Simulation summary

Formula, System, Functional, Remark, Δn_s in the atomic sphere relative to the same atom without the defect
amorphous oxide of In and Ga in the atomic ratio 1:5, "Ga atom (with a share of the trapped electrons; neighbours O at 1.89, 1.89 and 1.93 Å; H at 2.02 Å; nearest metal In at 2.70 Å; 1.59 Å from the defect) at an O vacancy holding one H (charge -1; as H on metal; the missing O was bonded to 1 In and 2 Ga; nearest metals Ga at 1.6 Å, Ga at 2.0 Å, In at 2.2 Å, Ga at 3.3 Å and Ga at 3.3 Å)", r2SCAN, "a learned potential made the glass; metals trap two of the electrons, and in HSE06 such forms are almost never as stable as charge +1", 0.11
amorphous oxide of Ga and Zn in the atomic ratio 1:1, "Ga atom (with a share of the trapped electrons; neighbours O at 1.89, 1.93 and 1.98 Å; nearest metal Ga at 2.54 Å; 1.55 Å from the defect) at an O vacancy (charge 0; the missing O was bonded to 2 Ga and 1 Zn; nearest metals Ga at 1.5 Å, Ga at 1.7 Å, Zn at 2.5 Å, Ga at 3.5 Å and Ga at 3.8 Å)", r2SCAN, a learned potential made the glass, 0.12